Simulation summary

Compound  System  Theory  Remark  ΔE<sub>B</sub>(O 1s, initial state) with respect to the pristine-film O average [eV]  Initial-state O 1s core-level shift (CLS) from the same atom's binding energy in the pristine structure [eV]
amorphous InGaZnO<sub>4</sub> with a low mass density of 5.53 g cm⁻³  O atom (bonded to 2 In and 1 Ga; 2.03 Å from the defect) at interstitial H (charge -1; as a hydroxyl; nearest metals In at 2.6 Å, Ga at 2.6 Å, Ga at 3.1 Å, In at 3.3 Å and Ga at 3.4 Å)  r2SCAN  not checked against measurements; a learned potential made the glass; metals trap two of the electrons, and in HSE06 such forms are almost never as stable as charge +1; without the cell's charged background, about 0.2 eV higher per unit of positive charge; with the core hole its sign may differ  0.62  0.19